First-principles data

| Compound | System | Theory | Remark | Result |
|---|---|---|---|---|
| the reaction CH3C(CH)OH* → CH3C(CH)O* + H* on Si-terminated NiSi2(111) | - | optB88-vdW//rev-vdW-DF2 | the same calculation in rev-vdW-DF2 missed its lab check | forward barrier Ea,fwd, referenced to the adsorbed reactant 0.74 eV |
| reaction CNH2* → NH2* + C* on N-terminated ε-TaN(10-11) | - | RPBE//rev-vdW-DF2 | - | forward barrier Ea,fwd, referenced to the adsorbed reactant 1.19 eV |
| C2* → 2 C* on the Ir(111) surface | - | r2SCAN+rVV10//rev-vdW-DF2 | the same calculation in rev-vdW-DF2 missed its lab check | forward barrier Ea,fwd, referenced to the adsorbed reactant 0.96 eV |
| N2* cracking to 2 atomic N* on a CoSi(100) slab with an Co/Si mixed termination | - | r2SCAN+rVV10//rev-vdW-DF2 | the same calculation in rev-vdW-DF2 missed its lab check; the slab's lower magnetic state isn't used | forward barrier Ea,fwd, referenced to the adsorbed reactant 2.65 eV; ETS − E(gas-phase reactant) 1.54 eV |
| CHNH2* → CNH2* + H* on Al/Sc-terminated Al3Sc(111) | - | rev-vdW-DF2 | this method missed its lab check | forward barrier Ea,fwd, referenced to the adsorbed reactant 1.31 eV |
| reaction SiOCH(CH2N(CH3)2)(CH3)* → dmap* + Si* on Ni/Si-terminated NiSi(111) | dmap: 1-dimethylamino-2-propoxide | rev-vdW-DF2 | this method missed its lab check; a lower path, on which other bonds change too, may exist; a much lower path may exist | forward barrier Ea,fwd, referenced to the adsorbed reactant 1.16 eV |
| dissociation of adsorbed Ti(C2H4)I3 into adsorbed TiI3 and C2H4 on the Al-terminated Al3Ti(110) surface | - | optB88-vdW//rev-vdW-DF2 | the same calculation in rev-vdW-DF2 missed its lab check; the program warned about an electronic state | forward barrier Ea,fwd, referenced to the adsorbed reactant 0.37 eV |
| decomposition of adsorbed MoO2(CH3)I to adsorbed MoO2I and adsorbed CH3 on the Mo(110) surface | - | RPBE//rev-vdW-DF2 | the barrier may be too low, as DFT didn't follow the whole path | forward barrier Ea,fwd, referenced to the adsorbed reactant 0.32 eV |
| reaction MeCpH* → (MeCp)* + H* on Ru(0001) | MeCpH: 1-methylcyclopentadiene | rev-vdW-DF2 | this method missed its lab check | forward barrier Ea,fwd, referenced to the adsorbed reactant 0.25 eV; ETS − E(gas-phase reactant) -2.15 eV |
| Mo(NH2)I3* decomposition to Mo(NH2)I2* + I* over Mo/N-terminated β-Mo2N(001) | - | r2SCAN+rVV10//rev-vdW-DF2 | the same calculation in rev-vdW-DF2 missed its lab check; the program warned about an electronic state; close to its periodic image, so may depend on the cell's size; may include the slab's own magnetism; further bonds break past the saddle; the top lies below the separated reactants or products | forward barrier Ea,fwd, referenced to the adsorbed reactant -0.08 eV |
| SiFI2* → SiFI* + I* on the Si-terminated NbSi2(10-12) surface | - | r2SCAN+rVV10//rev-vdW-DF2 | the same calculation in rev-vdW-DF2 missed its lab check; the saddle has no imaginary mode on a rigid slab; the barrier may be too low, as DFT didn't follow the whole path | forward barrier Ea,fwd, referenced to the adsorbed reactant 0.00 eV |
| the reaction Al(C2H5)3F* → Al(C2H5)2F* + C2H5* on Al-terminated γ-TiAl(110) | - | RPBE//rev-vdW-DF2 | - | forward barrier Ea,fwd, referenced to the adsorbed reactant 0.85 eV |
| the reaction CHCHO* → HCO* + CH* on Cu(111) | - | rev-vdW-DF2 | this method missed its lab check | forward barrier Ea,fwd, referenced to the adsorbed reactant 1.86 eV |
| decomposition of adsorbed Rh(CH2CHCH2)3 to adsorbed Rh(CH2CHCH2)2 and adsorbed CH2CHCH2 on the Rh(211) surface | - | r2SCAN+rVV10//rev-vdW-DF2 | the same calculation in rev-vdW-DF2 missed its lab check; it probably has a faster way to split; DFT didn't follow the whole path; the slab's lower magnetic state isn't used | forward barrier Ea,fwd, referenced to the adsorbed reactant 0.22 eV; ETS − E(gas-phase reactant) -4.77 eV |
| cyclo[CH2CH2CH2CH2CH2]* + * → cyclo[CH2CH2CH2CH2CH]* + H* on HfN(100) (Hf/N-terminated) | - | optB88-vdW//rev-vdW-DF2 | the same calculation in rev-vdW-DF2 missed its lab check; the program warned about an electronic state | forward barrier Ea,fwd, referenced to the adsorbed reactant 1.28 eV; ETS − E(gas-phase reactant) 0.68 eV |
| reaction Ti(CH3CH(CH3)O)2* → Ti(CH3CH(CH3)O)* + CH3CH(CH3)O* on Si-terminated C49-TiSi2(021) (axes a < c < b) | - | r2SCAN+rVV10//rev-vdW-DF2 | the same calculation in rev-vdW-DF2 missed its lab check; the surface itself rearranges | forward barrier Ea,fwd, referenced to the adsorbed reactant 0.40 eV |
| reaction Me-amd* → CH3CNCH3* + CH3N* on Ru/Si-terminated CsCl-type RuSi(110) | Me-amd: N,N'-dimethylacetamidinate | optB88-vdW//rev-vdW-DF2 | the same calculation in rev-vdW-DF2 missed its lab check | forward barrier Ea,fwd, referenced to the adsorbed reactant 1.33 eV |
| Al(CH3)2ClI_ads → Al(CH3)2Cl_ads + I_ads on aluminum-terminated theta-phase CuAl2(001) | - | r2SCAN+rVV10//rev-vdW-DF2 | the same calculation in rev-vdW-DF2 missed its lab check; the saddle has no imaginary mode on a rigid slab; the top lies below the separated reactants or products | forward barrier Ea,fwd, referenced to the adsorbed reactant -0.02 eV |
| reaction W(CH3C(CH2)(CH3)N)((CH3)3CN)(N(CH3)2)2* → W((CH3)3CN)(N(CH3)2)2* + CH3C(CH2)(CH3)N* on Si-terminated tetragonal WSi2(112) | - | optB88-vdW//rev-vdW-DF2 | the same calculation in rev-vdW-DF2 missed its lab check | forward barrier Ea,fwd, referenced to the adsorbed reactant 1.51 eV |
| conversion of cyclo[C(CH2CH3)(SiI3)CHCHCHCH]* to cyclo[C(CH2CH3)(SiI2)CHCHCHCH]* + I* over IrSi(011) (Si-terminated, axes chosen so that b < a < c) | - | rev-vdW-DF2 | this method missed its lab check | forward barrier Ea,fwd, referenced to the adsorbed reactant 1.05 eV; ETS − E(gas-phase reactant) -0.85 eV |
| reaction (MeCp)* → cyclo[C(CH2)CHCHCHCH]* + H* on Si-terminated PtSi(011) (axes b < a < c) | - | r2SCAN+rVV10//rev-vdW-DF2 | the same calculation in rev-vdW-DF2 missed its lab check; the barrier may be too low, as DFT didn't follow the whole path | forward barrier Ea,fwd, referenced to the adsorbed reactant 0.95 eV |
| AlHF2* → AlHF* + F* on W(110) | - | optB88-vdW//rev-vdW-DF2 | the same calculation in rev-vdW-DF2 missed its lab check | forward barrier Ea,fwd, referenced to the adsorbed reactant 0.58 eV; ETS − E(gas-phase reactant) -1.87 eV |
| CHCC(ads) → CH(ads) + C2(ads) on CoSi2(111) (Si termination, O precoverage 8.1 nm⁻²) | in-plane cell area 1.12 nm² | optB88-vdW//rev-vdW-DF2 | the same calculation in rev-vdW-DF2 missed its lab check on clean surfaces' barriers; the surface itself rearranges; the layer rearranges into a lower form than its reference; an adsorbed state may be short-lived; the layer has a lower arrangement that the search missed; the barrier may be too high, as the path starts above the reactants' lowest state; counts from the reactant's rearranged layer; the top may be too high, as its layer is in a higher form than the reactant's; the search may have missed a lower arrangement of the layer; may include a further rebuilding of the surface | forward barrier Ea,fwd, referenced to the adsorbed reactant 1.91 eV; reverse activation barrier from the separately adsorbed products 0.79 eV |
| reaction COOH* → CO* + OH* on Mo/Si-terminated tetragonal MoSi2(110) | - | rev-vdW-DF2 | this method missed its lab check | forward barrier Ea,fwd, referenced to the adsorbed reactant 0.60 eV |
| the reaction CH3CH2CH2* → CH3CH2CH* + H* on Si-terminated TaSi2(10-12) | - | r2SCAN+rVV10//rev-vdW-DF2 | the same calculation in rev-vdW-DF2 missed its lab check | forward barrier Ea,fwd, referenced to the adsorbed reactant 0.87 eV |
| SiF* → F* + Si* on the Si-terminated (110) surface of Mo3Si | - | r2SCAN+rVV10//rev-vdW-DF2 | the same calculation in rev-vdW-DF2 missed its lab check | forward barrier Ea,fwd, referenced to the adsorbed reactant 0.64 eV |
| decomposition of adsorbed Ta(cyclo[CCHCHCHCH]) to an adsorbed tantalum atom and adsorbed cyclo[CCHCHCHCH] on the aluminum-terminated (110) surface of Al3Ta | - | rev-vdW-DF2 | this method missed its lab check; only an estimate, as no saddle converged | forward barrier Ea,fwd, referenced to the adsorbed reactant 2.57 eV |
| BH_ads → B_ads + H_ads on the (111) surface of nickel | - | RPBE//rev-vdW-DF2 | - | forward barrier Ea,fwd, referenced to the adsorbed reactant 0.93 eV |
| the reaction Rh(CH3C(O)CHC(CH2)O)(acac)2* → Rh(acac)2* + CH3C(O)CHC(CH2)O* on Si-terminated MnP-type RhSi(011) (axes b < a < c) | acac: acetylacetonate | RPBE//rev-vdW-DF2 | the barrier may be too low, as DFT didn't follow the whole path; the saddle is mainly another motion than the bond's breaking | forward barrier Ea,fwd, referenced to the adsorbed reactant 1.17 eV |
| the reaction AlClF2* → AlClF* + F* on Al/Rh-terminated RhAl(110) | - | optB88-vdW//rev-vdW-DF2 | the same calculation in rev-vdW-DF2 missed its lab check | forward barrier Ea,fwd, referenced to the adsorbed reactant 0.59 eV; ETS − E(gas-phase reactant) -1.46 eV |
| splitting of surface-bound CoO(acac) into CoO* and acac* at Co(0001) | acac: acetylacetonate | rev-vdW-DF2 | this method missed its lab check; the saddle has no imaginary mode on a rigid slab | forward barrier Ea,fwd, referenced to the adsorbed reactant 0.78 eV |
| CO* ⟶ C* + O* on Mo5Si3(110) with Si termination | - | optB88-vdW//rev-vdW-DF2 | the same calculation in rev-vdW-DF2 missed its lab check; the surface itself rearranges; a much lower path may exist | forward barrier Ea,fwd, referenced to the adsorbed reactant 1.98 eV; ETS − E(gas-phase reactant) 0.37 eV |